Computed values

* Na2LiTaS4 (P-42m), Mo substituting for Ta, 1 in 4: PBEsol substitution energy 2.31 eV
* Sc3FeSi3 (C2/m), iron-site nickel, 1 in 6: PBEsol substitution energy -0.41 eV
* ordered SrSe0.8Te0.2 (I4/m), selenium-site antimony, 1 in 16: HSE06 substitution energy 3.46 eV
* 6R-tantalum(IV) sulfide, sulfur-site germanium (site 3 of 4), 1 in 16: r2SCAN+D3(BJ) substitution energy 3.73 eV
* D022 NbPd3 (I4/mmm), niobium-site cadmium, 1 in 9: r²SCAN substitution energy 0.41 eV
* MgHg2Zn2Te5 (R3m), mercury-site antimony (site 1 of 2), 1 in 8: vdW-DF3-opt2 (remark: doubtful: it includes the strain energy of another functional's geometry) substitution energy 1.48 eV
* CsCl-type ruthenium monoaluminide, ruthenium-site lead, 1 in 16: PET-OMat-S (machine-learned potential) substitution energy 2.45 eV
* ZrTa2N (P4/nmm), nitrogen-site oxygen, 1 in 8: PBEsol substitution energy -1.19 eV
* Mg3VRh4 (R-3m), Au substituting for Rh (next to 7 Mg, 6 Rh and 1 V), 1 in 16: OFR2 (remark: doubtful: it includes the strain energy of another functional's geometry) substitution energy 0.12 eV
* V6IrGe (Pm-3), Zn substituting for Ge, 1 in 4: PBEsol substitution energy 1.26 eV
* RbK3Au2P2 (Pm), potassium-site cesium (site 2 of 3), 1 in 12: PBEsol substitution energy 0.07 eV
* ordered Mg0.5Cd0.5S (P-4m2), magnesium-site zinc, 1 in 8: PBEsol substitution energy 1.26 eV